Computed values

DFT-PBEsol gives In₂CS (R3m, rhombohedral) (biaxially strained by +2% in the (0001) plane, cell otherwise fixed) a nearest-neighbor distance averaged over all atoms of 2.291 Å, a minimum first-shell coordination distance d_min of C of 2.163 Å and a d_max from C to its first coordination shell of 2.270 Å.
DFT-PBE predicts that EuZn2PAs (P3m1) (+2.4% shear strain between [11-20] and [1-100]) has a nearest-neighbor distance averaged over all atoms of 2.591 Å, a minimum first-shell coordination distance d_min of As of 2.516 Å and a d_max from As to its first coordination shell of 2.631 Å.
DFT-PBE gives ilmenite-type zinc metatitanate (R-3, rhombohedral) (+2.4% strain along [11-20], no Poisson relaxation) a nearest-neighbor distance averaged over all atoms of 1.925 Å, a minimum first-shell coordination distance d_min of Zn of 2.053 Å and a d_max from Zn to its first coordination shell of 2.317 Å.
DFT-PBEsol predicts that CoTi (Pm-3m) (on the lattice of CoAl) has a nearest-neighbor distance averaged over all atoms of 2.444 Å and a ⟨d_NN⟩ (Ti site, 8-fold coordination) of 2.444 Å.
DFT (LDA) predicts that HfTiVN3 (P3m1) (on the lattice of HfTiNbN3) has a nearest-neighbor distance averaged over all atoms of 2.151 Å and a ⟨d_NN⟩ (V site, 6-fold coordination) of 2.131 Å.
DFT-PBEsol gives orthorhombic nickel monogermanide (Pnma, orthorhombic) (+2.4% strain along [100], no Poisson relaxation) a nearest-neighbor distance averaged over all atoms of 2.340 Å, a minimum first-shell coordination distance d_min of Ge of 2.340 Å and a d_max from Ge to its first coordination shell of 2.498 Å.
DFT-PBE gives InSb (Pmmn) (+1% biaxial strain in the (100) plane, other dimensions held) a nearest-neighbor distance averaged over all atoms of 3.074 Å, a minimum first-shell coordination distance d_min of Sb of 3.074 Å and a d_max from Sb to its first coordination shell of 3.122 Å.
DFT-PBE gives HfCu (P-6m2) (on the lattice of TiCu) a nearest-neighbor distance averaged over all atoms of 2.702 Å and a ⟨d_NN⟩ (Hf site, 12-fold coordination) of 2.732 Å.
DFT-PBE gives Cs₂SnGeI₆ (P4/m, tetragonal) (-3% strain along [001], no Poisson relaxation) a nearest-neighbor distance averaged over all atoms of 3.207 Å, a minimum first-shell coordination distance d_min of Ge of 2.990 Å and a d_max from Ge to its first coordination shell of 3.029 Å.
DFT-r2SCAN predicts that Ge₂ZrSiO₆ (Pmm2, orthorhombic) (keeping the Ge₂ZrTiO₆ lattice) has a nearest-neighbor distance averaged over all atoms of 1.854 Å and a ⟨d_NN⟩ (Si site, 5-fold coordination) of 1.812 Å.
DFT-PBEsol gives a two-dimensional (2D) nanosheet of tungsten(IV) telluride (WTe₂) (+1.6% in-plane uniaxial strain perpendicular to the shortest lattice vector) a nearest-neighbor distance averaged over all atoms of 2.709 Å, a distance between the outermost atomic planes of 3.602 Å, a minimum first-shell coordination distance d_min of W of 2.709 Å, a d_max from W to its first coordination shell of 2.719 Å and a lateral strain ε_lat (in-plane) of -0.219 %.
DFT-PBEsol predicts that Ba₂ZrPbO₆ (Amm2, orthorhombic) (keeping the Ba₂ZrTiO₆ lattice) has a nearest-neighbor distance averaged over all atoms of 2.210 Å and a ⟨d_NN⟩ (Pb site, 4-fold coordination) of 2.065 Å.
DFT-PBE predicts that SnGe3O8 (C2/m) (on the lattice of SnSi3O8) has a nearest-neighbor distance averaged over all atoms of 1.855 Å and a ⟨d_NN⟩ (Ge site, 6-fold coordination) of 1.857 Å.
PBE+D3(BJ) gives ordered W₀.₅Mo₀.₅Se₂ (P-6m2, hexagonal) (+2.4% shear, axes [1-100] and [11-20]) a nearest-neighbor distance averaged over all atoms of 2.523 Å, a minimum first-shell coordination distance d_min of Se of 2.519 Å and a d_max from Se to its first coordination shell of 2.545 Å.
DFT-PBE predicts that ordered Ge₀.₅Si₀.₅O₂ (P2₁, monoclinic) (remark: doubtful) has a nearest-neighbor distance averaged over all atoms of 1.645 Å.
DFT (LDA) gives Sr₂TiMnO₆ (P4/mmm, tetragonal) (+2% strain along [100], no Poisson relaxation) (remark: not the ground state) a nearest-neighbor distance averaged over all atoms of 2.045 Å, a minimum first-shell coordination distance d_min of Ti of 1.908 Å and a d_max from Ti to its first coordination shell of 1.946 Å.